Computed values

SrBa<sub>2</sub>Cl<sub>6</sub> [P-62m, #189] by r2SCAN+rVV10 → ΔE vs. competing phases -4 meV per atom
Y<sub>2</sub>O [I4<sub>1</sub>/amd, #141] by DFT (r2SCAN) → volume per atom 20.1 A^3/atom
Zr<sub>2</sub>Pb<sub>3</sub>N<sub>2</sub>S<sub>2</sub> [P3m1, #156] by r2SCAN+rVV10 → crystallographic density D<sub>x</sub> 7.73 g/cm^3, cohesive energy E<sub>c</sub> 5.20 eV/atom, electronic density of states at the Fermi level N(E<sub>F</sub>) 0.203 per eV per atom
Cu<sub>4</sub>MgP<sub>2</sub> [P4<sub>2</sub>/mnm, #136] by DFT (r2SCAN) → ΔH<sub>f</sub> -0.26 eV/atom
ZnLa<sub>2</sub>As<sub>4</sub> [P-4m2, #115] by r2SCAN+rVV10 → crystallographic density D<sub>x</sub> 6.45 g/cm^3, cohesive energy E<sub>c</sub> 4.29 eV/atom, electronic density of states at the Fermi level N(E<sub>F</sub>) 0.263 per eV per atom
Lu2ScIr3 [P4/mmm] by DFT (r2SCAN) → crystallographic density D<sub>x</sub> 15.04 g/cm^3, cohesive energy E<sub>c</sub> 6.72 eV/atom, electronic density of states at the Fermi level N(E<sub>F</sub>) 0.293 per eV per atom
VAlO<sub>4</sub> [C2/m, #12] by hybrid DFT (HSE06) → calculated bandgap 3.87 eV
La2CF [R-3m] by DFT (PBEsol) → volume per atom 18.9 A^3/atom